Simulation summary

1. α-cristobalite SiO2(101) with 4.9 single silanols per nm², reaction Ga-O-H* + GaMe3 → Ga-O-GaMe2* + CH4 (next cycle's ligand exchange; following O-H* + GaMe3 → O-GaMe2* + CH4 and then O-GaMe2* + H2O → O-GaMe(OH)* + CH4 and then O-GaMe(OH)* + H2O → O-Ga(OH)2* + CH4; the grafted Ga is bonded to one O and one OH of the surface), 1.63 nm² cell: r²SCAN+rVV10 (remark: not checked against measurements; the starting surface has a lower form) E(pre-reaction complex) − E(surface) − E(gas-phase reactant) -0.99 eV, energy of the separated products relative to the separated reactants -1.28 eV, reaction energy ΔE at the best site sampled, with reactants and products at infinite separation -1.43 eV, net energy change for adsorption plus surface reaction, starting from separated reactants and excluding product desorption -1.44 eV, desorption energy E$_{des}$ of the gaseous product 0.16 eV
2. H interstitial near the Al$_{2}$O$_{3}$/In$_{0.5}$Ga$_{0.5}$As(110) interface, 0.3 Å into the amorphous Al2O3 from interface 2, the lower (110) face of In0.5Ga0.5As against Al2O3, bonded to 1 As at charge +1, bonded to 1 As at charge -1: HSE06 hybrid DFT (remark: one site in one model) net spin magnetic moment in charge state -1 0.00 μ_B, distance from the H atom to its nearest bonded neighbor, As, in the -1 charge state 1.519 Å, net atomic charge on the H atom from IAO population analysis, charge state -1 -0.01 e
3. bixbyite In$_{2}$O$_{3}$ (Ia$\bar{3}$, no. 206), N-on-O substitution next to a Zn-on-In substitution, charge +4, C1 symmetry: HSE06 at r²SCAN's lattice (remark: the defect has a further local mode, which wasn't calculated) mean separation of the defect's nitrogen atom from 2 neighbouring oxygen atoms 1.232 Å
4. amorphous gallium zinc oxide with an atomic Ga:Zn ratio of 1:5, O atom (bonded to 1 Ga and 2 Zn; 3.30 Å from the defect) at an O vacancy (charge 0; the missing O was bonded to 4 Zn; nearest metals Zn at 1.3 Å, Zn at 1.7 Å, Zn at 1.8 Å, Zn at 2.9 Å and Zn at 3.5 Å): r2SCAN meta-GGA (remark: not checked against measurements; a learned potential made the glass; with the core hole its sign may differ) O 1s binding energy shift in the initial-state approximation, relative to the O mean in the pristine film -0.21 eV, initial-state chemical shift of the O 1s XPS binding energy from the same atom's defect-free value 0.01 eV
5. 1L-PtSe$_{2}$ on polar 1L-Al$_{2}$Se$_{3}$ (α-In$_{2}$Se$_{3}$ type), 1×1 on 1×1 cells, the polar layer strained to fit, the polar layer's dipole away from PtSe2, which lies on its sixfold side: optB86b-vdW (remark: not checked against measurements) step in the planar-averaged electrostatic potential, upper vacuum minus lower -1.958 V
6. Ir(111), with a quarter layer of O in fcc hollows (2×2), after adsorbing 7.9 F per nm², 1.02 nm² cell: r²SCAN+rVV10 (remark: a rebuilt layer, which a real surface needn't reach; from a provisional projection) ⟨ICOHP⟩ of F–Ir bonds, added F bound to 1 Ir -4.22 eV, mean ICOBI per F–Ir bond, added F with 1 Ir neighbors 0.48
7. the reaction AlH(CH3)2Cl* + TiCl3* → Ti(CH3)Cl3* + AlH(CH3)Cl* on Al-terminated Al3Ti(110): rev-vdW-DF2 (remark: this method puts whole depositions too far uphill) ΔE$_{r}$ (each adsorbed species calculated separately) -0.45 eV
8. amorphous phase of GeS$_{2}$, reaction S-S + H2 → S-H + H-S of one molecule with one S-S bond, at one 2.05 Å bond picked for a low transition state and as typical, with the attacked S bonded to 1 S and 1 Ge, and the leaving S to 1 S and 1 Ge at an angle of 100° to the bond, in the product: r²SCAN+rVV10 (remark: a learned potential made the glass) QTAIM charge of the attacked S center -0.29 e, net Bader charge on the departing S -0.30 e, q$_{Bader}$(attacking H of the molecule) -0.01 e, QTAIM charge of the transferred H atom -0.01 e
9. wurtzite GaN (P63mc), Cd on Ga's site next to interstitial F, in its lowest form at each charge: DD-r²SCAN (remark: the pair may not be bound; not checked against measurements) relaxation volume of the defect with charge -2, electron chemical potential at the VBM 16.9 Å3, relaxation volume ΔV$_{rel}$ of the -2 charge state, Fermi energy at the conduction band edge 4.9 Å3, formation energy shift per percent of tensile biaxial (001) strain, q = -2, at E$_{F}$ = E$_{V}$ -297 meV/%, strain sensitivity of the defect formation energy under [100] uniaxial tensile stress, signed minimum over orientations (q = -2, Fermi level at VBM) -109 meV/%, maximum strain derivative of the defect formation energy over orientations, uniaxial tension along [100], charge state -2, Fermi level at the VBM -96 meV/%
10. SiH$_{3}$(NiPr$_{2}$) on aminated monoclinic HfO$_{2}$(001) bearing 3.8 nm⁻² bridging NH$_{2}$ and 3.8 nm⁻² bridging OH, coverage 0.95 per nm², intact: RPBE-D3//r²SCAN+rVV10 (remark: not checked against measurements; the surface is metastable, as it has a lower form) adsorption energy (negative if bound) -0.72 eV
11. Cl_O in a stack of (010)-oriented m-HfO$_{2}$ between (001)-oriented TiN electrodes with an O excess of 3.7 nm⁻², 10.2 Å from the electrode's outer plane at interface 1, in the monoclinic HfO2, at a site bonded to 3 Hf, 9.4×10¹³ per cm²: HSE06 hybrid DFT (remark: one site in one model) Bader charge transfer from defect to electrode, in electrons gained by the electrode 0.63, d(Cl–Hf), shortest bond of the Cl atom 2.400 Å, Bader charge of the Cl atom -0.69 e
12. wet-etch scission of the Si-O bond in the silicon oxynitride cluster Si(NH$_{2}$)(OH)$_{2}$-OSiH$_{3}$ by 2 × HF, 3 further explicit waters, etchant at 1 mol/L, its parts already together, associative path: PBE0-D3(BJ)/SMD//B3LYP-D4 (remark: this method missed its lab check) Gibbs energy ΔG at 25 °C of the third intermediate (an adduct) referenced to infinitely separated reactants -14.5 kJ mol⁻¹, ΔG(isolated reactants → Si–O cleavage TS4) at 25 °C -4.1 kJ mol⁻¹, relative free energy of the product complex (PC) at 25 °C, with the sum of the isolated reactants set to zero -50.2 kJ mol⁻¹
13. the reaction SiH3N(CH3)2* → N(CH3)2* + SiH3* on Ru/Si-terminated CsCl-type RuSi(110) precovered with 12.3 F per nm², 0.97 nm² cell: rev-vdW-DF2 (remark: this method missed its lab check on clean surfaces' barriers; the surface itself rearranges; the layer rearranges into a lower form than its reference; an adsorbed state may be short-lived; it may split as it lands; the layer has a lower arrangement that the search missed; counts from the reactant's rearranged layer; the top may be too high, as its layer is in a higher form than the reactant's; may include a further rebuilding of the surface; only an estimate, as no saddle converged) activation barrier relative to the adsorbed reactant 6.07 eV
14. clean Mo(110), band of the C-H stretch of CH3 bonded to C (the higher in wavenumber of 2 such; 2 modes per cell) at the reacting site after the step SiH3(NiPr2) → SiH3* + NiPr2*, 1.1 nm² cell: r²SCAN+rVV10 (remark: not checked against measurements; the product may have lower forms) integrated IR absorption intensity per cell, polarised along the surface normal 18 km/mol
15. cerium-doped ZrO$_{2}$ in the polar Pca2_1 phase, Ce on 12.5% of cation sites, (111) film at 0% biaxial strain, one quasi-random Zr28Ce4O64 cell, uniform polarization reversal with oxygen crossing the cation planes, through Pbcm: r2SCAN meta-GGA (remark: the same calculation in r2SCAN+rVV10 missed its lab check; real films switch at far lower fields) intrinsic E$_{c}$ from the steepest slope of the path (forward) 13.7 MV/cm, intrinsic coercive field from the maximum slope of the switching path, backward 13.7 MV/cm
16. I adsorbed on clean Ge(100)-p(2×2) with tilted dimers, 9.4 atoms/nm², reaction I(g) → I(surface), 1.28 nm² cell: RPBE//r²SCAN+rVV10 (remark: r2SCAN+rVV10 missed its lab check on metals; a rebuilt layer, which a real surface needn't reach) mean reaction energy between zero coverage and this coverage -1.64 eV
17. HfSiO$_{4}$ (I4$_{1}$/amd, no. 141), interstitial Ar, in the growth that favours it most, with chemical potentials relative to the elements of 0 eV for Ar: r²SCAN with HSE06 band edges (remark: a lower state may be missing; not checked against measurements) formation energy E$_{f}$ of the defect with charge +1 for a Fermi level at the top of the valence band 6.56 eV, formation energy E$_{f}$ of the defect with charge 0 for a Fermi level at the top of the valence band 7.88 eV, formation energy E$_{f}$ of the defect with charge -1 for a Fermi level at the top of the valence band 14.12 eV, formation energy E$_{f}$ of the defect with charge -2 for a Fermi level at the top of the valence band 19.61 eV, defect formation energy with E$_{F}$ halfway between the VBM and CBM 7.88 eV
18. m-ZrO$_{2}$, Ti-on-Zr substitution next to an O monovacancy, charge 0, spin 1, on the O site with 3 Zr at a mean 2.09 Å, about C1 symmetry, nucleus: O with 3 Zr at 2.06 to 2.12 Å, 3.67 Å from the atom with the most spin: HSE06 hybrid DFT smallest-magnitude principal value of the ¹⁷O hyperfine tensor -1.86 MHz, ¹⁷O A-tensor eigenvalue of intermediate magnitude -1.90 MHz, ¹⁷O principal hyperfine coupling constant (largest in magnitude) -5.53 MHz, A$_{iso}$^core(¹⁷O) 0.79 MHz
19. TaCl$_{5}$ on fluorinated cubic bixbyite Y$_{2}$O$_{3}$(111) with F_br at 3.1 nm⁻², coverage 0.52 per nm², intact: ωB97M-V//r²SCAN+rVV10 (remark: not checked against measurements) adsorption energy (negative if bound) -3.40 eV
20. polar orthorhombic (Pca21) ZrO2 with Al on 6.25% of the cation sites and compensating vacancies on 1.56% of the O sites, with the dopants filling adjacent cation planes in turn, normal to the polar phase's c axis, stress-free, Zr30Al2O63 cell, uniform polarization reversal with the polar and spacer layers swapping roles: DFT (PBEsol) (remark: the same calculation in r2SCAN+rVV10 missed its lab check; real films switch at far lower fields) intrinsic E$_{c}$ from the steepest slope of the path (forward) 7.7 MV/cm, intrinsic coercive field from the maximum slope of the switching path, backward 3.6 MV/cm
21. rutile GeO$_{2}$ (P42/mnm) with Ti at 6.25% of the Ge positions and a dopant density of 2.2 × 10²¹ /cm³, periodic array of neutral dopants, at the undoped r2SCAN lattice, no spin-orbit coupling: TASK on r²SCAN geometries (remark: not checked against measurements) second Ti d level from the bottom in the conduction band, centroid E − E$_{VBM}$ 6.25 eV, onset of the second-lowest Ti d-derived conduction-band level above the VBM 5.72 eV, upper edge of the second-lowest titanium d level in the conduction band above the valence-band maximum 7.42 eV, filling fraction of the second-lowest-lying Ti d state in the conduction band 0.0 %, Ti character of the second-lowest Ti d resonance in the conduction band 46 %
22. single H substituting for one O in amorphous In–Sc oxide of composition In:Sc = 5:1, mean over sites, Fermi level at the conduction band minimum, against ½O2 and ½H2: HISS (remark: a learned potential made the glass; not checked against measurements) E$_{form}$, charge state +1 3.78 eV
23. OH adsorbed on chlorinated α-Al2O3(0001), with 5.1 terminal Cl and 5.1 bridging OH per nm², coverage 0.73 per nm², intact: HSE06-D3//r²SCAN+rVV10 (remark: not checked against measurements) adsorption energy (negative if bound) -1.13 eV
24. gaseous TeI3, name: tellurium triiodide: binary-encounter-Bethe (BEB) theory on G0W0 levels//ωB97X-D3(BJ) (remark: not checked against measurements) total EI cross section (70 eV) 22.1 Å², total EI cross section (100 eV) 19.8 Å², total EI cross section (200 eV) 14.1 Å², total EI cross section (500 eV) 7.60 Å², total EI cross section (1000 eV) 4.45 Å²
25. water-induced Ge–Si bond scission in aqueous GeH$_{2}$(SiH$_{3}$)-SiH$_{3}$ (a molecular model of SiGe), 6 further explicit waters, in pure water, direct path with no adduct: LC-ωPBE-D3(BJ)/SMD//B3LYP-D4 (remark: this method missed its lab check; the change with temperature is unreliable; rough, as its top isn't a saddle; ωB97M-V's barriers for Ge and SiGe are far above those from measured etch rates) per-bond log10 TST rate (rate in s⁻¹) in water alone at T = 80 °C -18.0, per-bond log10 TST rate (rate in s⁻¹) in water alone at T = 160 °C -14.0
26. aqueous-phase association [Sb(H$_{3}$SiO$_{4}$)(OH)$_{2}$] + H$_{4}$SiO$_{4}$ ⇌ [Sb(H$_{3}$SiO$_{4}$)$_{2}$(OH)(H$_{2}$O)], ligand, in any protonation state: silicate: r²SCAN-D4/SMD//B3LYP-D4 with no outer waters (remark: not checked against measurements, and ωB97M-V/SMD's mean absolute error on binding constants is 9.3 log units) log10 equilibrium constant (25 °C) -0.3
27. a shorted capacitor of tetragonal (P4mm) BaTiO3 (001) on SrO-ended SrRuO3(001) and under Au(001), 17 cation planes thick, ending in TiO2, cubic perovskite SrRuO3 and fcc Au strained to fit the film, abrupt single-domain model, polarized away from the top interface, reached by spontaneous reversal from the opposite polarity, planes counted from the interface that the polarization points away from: r²SCAN+rVV10 (remark: not checked against measurements) out-of-plane polar offset Δz(cation–anion) at cation plane 1 0.13 Å, out-of-plane polar offset Δz(cation–anion) at cation plane 2 0.08 Å, out-of-plane polar offset Δz(cation–anion) at cation plane 3 0.15 Å, out-of-plane polar offset Δz(cation–anion) at cation plane 4 0.11 Å, out-of-plane polar offset Δz(cation–anion) at cation plane 5 0.14 Å, out-of-plane polar offset Δz(cation–anion) at cation plane 6 0.12 Å
28. C (Fd-3m), N on C's site next to Sn on C's site, charge 0, spin 1/2, about Cs symmetry, nucleus: C with 4 C at 1.54 to 1.55 Å, 2.52 Å from the atom with the most spin, mean of 2 alike: DD-PBE0 on HSE06 geometries A$_{iso}$(¹³C) 12.3 MHz, ¹³C anisotropic hyperfine parameter b (A∥ = a + 2b) 1.22 MHz, N↑ − N↓ in the atom's Voronoi cell 0.009 electrons
29. amorphous Ga-Zn oxide (Ga:Zn = 1:2), O atom (bonded to 2 Ga and 1 Zn; 2.87 Å from the defect) at an O vacancy holding two H (charge 0; as two H on metals; the missing O was bonded to 1 Ga and 3 Zn; nearest metals Zn at 2.0 Å, Ga at 2.2 Å, Zn at 2.3 Å, Zn at 2.3 Å and Ga at 3.3 Å): LAK on r²SCAN geometries (remark: such values missed their lab check; a learned potential made the glass) ¹⁷O C_Q 4.86 MHz
30. Ga$_{2}$O$_{3}$ (amorphous), O atom (neighbours Ga at 1.83 Å (which has 4 O), Ga at 1.93 Å (5 O), Ga at 1.97 Å (4 O); 3.03 Å from the defect) at an O vacancy (charge 0; the missing O was bonded to 3 Ga; nearest metals Ga at 1.4 Å, Ga at 1.7 Å, Ga at 2.3 Å, Ga at 3.3 Å and Ga at 3.4 Å): r²SCAN with a full core hole (remark: such values missed their lab check; a learned potential made the glass; includes a lasting rearrangement of the glass) defect-induced shift of the same atom's O K-edge onset -0.70 eV, defect-induced shift of the same atom's O K-edge absorption centroid 0.10 eV
31. intermediate in the aqueous cleavage of the Mo-N bond of MoO2(OH)-NHMoO2OH (a cluster model of the oxidised surface of a nitride of Mo) by F⁻, 3 further explicit waters, etchant at 1 mol/L, a path on which the metal first binds the new group; at this point: with the bond whole and a new group other than water on the metal: B3LYP-D4/C-PCM Mo(central)–N(leaving) bond length 2.431 Å, new Mo–F bond length 1.953 Å, angle of the new bond relative to the bond to the leaving group 75 deg
32. Sc/V co-substituted rutile TiO$_{2}$ (1 Sc and 1 V per 16 f.u., each replacing one Ti), lowest arrangement found, stress-free, space group Cm, the ideal rutile cell's axes a ≤ b: DFT (PBEsol) (remark: not checked against measurements; the cell is polar, so this may be a frozen ferroelectric's response; undoped rutile TiO2 comes out much too soft; includes local shifts around the defects) P$_{ion}$ (formal charges) 7.1 μC/cm²